DFT results

A Zn atom (bonded to 4 O at 1.89 to 2.10 Å) in a-InGaZnO (In:Ga:Zn = 5:1:3) (defect-free, quenched sample 4) was studied in r²SCAN with semicore states (remark: such values missed their lab check; a learned potential made the glass), where its quadrupole coupling C_Q of ⁶⁷Zn equals -27.1 MHz.
Within r²SCAN+rVV10, layered hexagonal (held flat) GaN with Sc on 41.7% of the cation sites, with the dopants filling whole columns along c (stress-free, Ga28Sc20N48 cell) is found to have an effective coordination number of Ga of 4.2, a mean bond length of Ga of 2.011 Å, an effective coordination number of Sc of 4.7, a mean bond length of Sc of 2.135 Å, an effective coordination number of N of 4.3 and a mean bond length of N of 2.059 Å.
Within r²SCAN+rVV10, butanethiol adsorbed on β-Si3N4(0001) surface terminated with 6.0 OH nm⁻² and 6.0 NH nm⁻² (1.50 nm² cell) (remark: the slab has a lower form) is found to have a change in the cell's dipole moment on adsorption (positive if its positive end points outward) of 0.20 e Å, a zero-point correction to the adsorption energy of 0.03 eV and a harmonic entropy of adsorption (250 °C, 1 bar) of -170 J/(mol K).
A Ga atom (bonded to 6 O; 2.52 Å from the defect) at interstitial H (charge +1; as a hydroxyl; nearest metals Ga at 2.3 Å, In at 2.4 Å, Ga at 2.5 Å, Ga at 2.8 Å and In at 3.0 Å) in amorphous In-Ga-Zn oxide (In:Ga:Zn = 2:1:1) was studied in LAK on r²SCAN geometries (remark: such values missed their lab check; a learned potential made the glass), where its quadrupole coupling C_Q of ⁷¹Ga equals 12.4 MHz.
The reaction O-H* + SiH3Me → O-SiH2Me* + H2 (SiH3Me = methylsilane) on OH-terminated amorphous HfO2 (6.7 OH nm⁻²) (1.19 nm² cell) was studied in rev-vdW-DF2//r²SCAN+rVV10 (remark: r2SCAN+rVV10 missed its lab check on barriers; one patch of a glass that a learned potential made; other bonds change too), where its activation barrier (from the adsorbed state) equals 0.72 eV and its transition-state energy (relative to the separated reactants) equals 0.23 eV.
The 96 O atoms in a-InGaZnO4 (cooling rate 270 K/ps) (defect-free, quenched sample 8) was studied in r2SCAN meta-GGA (remark: not checked against measurements; a learned potential made the glass), where its standard deviation over atoms of the initial-state O 1s shift equals 0.38 eV, its lowest initial-state O 1s binding-energy shift (relative to their mean) equals -0.75 eV and its highest initial-state O 1s binding-energy shift (relative to their mean) equals 0.92 eV.
Within r²SCAN-D4//ωB97X-D3(BJ), the fragmentation of gaseous Bi(OH)2 into Bi(OH) and OH⁻ upon electron capture (remark: not checked against measurements) is found to have a thermochemical threshold energy at 0 K of 1.07 eV.
Within PBE0-D3(BJ), gaseous NiBr2 is found to have an energy of the broken-symmetry singlet relative to the triplet of 55.0 kJ/mol.
Within r²SCAN+rVV10//rev-vdW-DF2, an adlayer of atomic Zn on W(110) (1.14 nm² cell) (remark: not checked against measurements) is found to have a mean adsorption energy per adsorbate (negative if bound) (0.9 per nm²) of -1.99 eV, a mean adsorption energy per adsorbate (negative if bound) (14.1 per nm²) of -2.52 eV, a mean adsorption energy per adsorbate (negative if bound) (17.6 per nm²) of -2.27 eV and a mean adsorption energy per adsorbate (negative if bound) (18.4 per nm²) of -2.22 eV.
Within RPBE//rev-vdW-DF2, the reaction Al(CH3CH(CH2)CH3)2(Cp)* → Al(CH3CH(CH2)CH3)(Cp)* + CH3CH(CH2)CH3* on Al-terminated Al3Ti(110) (remark: the path may rise further; only an estimate, as no saddle converged) is found to have an energy of the transition state relative to the gas-phase reactant of 1.37 eV.
AlMe2Cl adsorbed on bare rutile SnO2(110) (coverage 0.78 per nm², reacted: split into AlCH3Cl (on O) and CH3 (on O), 1 Al-C bond opened) was studied in rev-vdW-DF2//r²SCAN+rVV10 (remark: not checked against measurements; electrons probably enter the slab's conduction band, so it's sensitive to the cell and method; depends on the slab's thickness; counts from the monomer, though the vapour can be largely dimers; other products may be lower), where its reactive adsorption energy from the gas (negative if exothermic) equals -4.42 eV.
Within HSE06-D3(BJ)//r²SCAN+rVV10, the reaction NH3(g) → NH2* + H* (dissociative adsorption; NH2 goes to the Al rest atom and H to the Al adatom) at an adatom and the nearest rest atom (bare Al and bare Al) on AlN(0001)-2x2 (clean, with Al adatoms) (1.00 nm² cell) (remark: r2SCAN+rVV10 missed its lab check on barriers) is found to have an activation barrier (from the adsorbed state) of 1.04 eV, a transition-state energy (relative to the separated reactants) of -1.15 eV and a reverse barrier of 0.94 eV.
Within r2SCAN meta-GGA, the Al vacancy on Al/Ni-terminated D513 Ni2Al3(01-11) (ideal cut, lowest-energy termination) (remark: not checked against measurements; its lowest form is Ni vacancy plus Ni on Al's site; a lower form of the defect may exist; this ideal face wouldn't be stable in equilibrium) is found to have a Vineyard attempt frequency (along [100]) of 5.9 THz and a magnitude of the saddle's imaginary frequency (along [100]) of 1.7 THz.
an O vacancy plus 2 H near the a-SiO2/a-InGaZnO4 heterointerface, model 2 (1.3 Å into the amorphous InGaZnO4 from interface 2) was studied in HISS (remark: one site in one model; one charge is only metastable; the glass itself may hold the carrier; the same calculation in HSE06 missed its lab check), where its transition level above valence band of amorphous InGaZnO4 (+2/0) equals 4.05 eV.
gaseous Ru(EtCp)Me(CO)2⁺ (doublet, cation of: dicarbonyl(ethylcyclopentadienyl)(methyl)ruthenium) was studied in ωB97X-D3(BJ), where its Hirshfeld spin population on the methyl ligand equals 0.03, its lowest Hirshfeld spin population on one carbonyl ligand equals 0.07 and its highest Hirshfeld spin population on one carbonyl ligand equals 0.08.
Within r²SCAN ΔSCF on r²SCAN+rVV10 geometries, a surface Cu atom (bonded to 9 Cu, and to Ge of the adsorbate; level with the adsorbate-free surface's top heavy atom) beside reacted Ge2H6 (split into Ge2H5 (on Cu) and H (on Cu)) on bare Cu(111) (coverage 1.14 per nm²) (remark: its lab check passed, but had no case like this; other products may be lower) is found to have a core-level Cu 2p3/2 binding energy (from the Fermi level, calibrated to one measured line) of 932.74 eV, a core-level Cu 2p3/2 binding-energy shift (relative to the substrate's own line) of -0.06 eV, an initial-state part of the Cu 2p3/2 shift (relative to the substrate's own line) of -0.13 eV and a final-state (screening) part of the Cu 2p3/2 shift (relative to the substrate's own line) of 0.07 eV.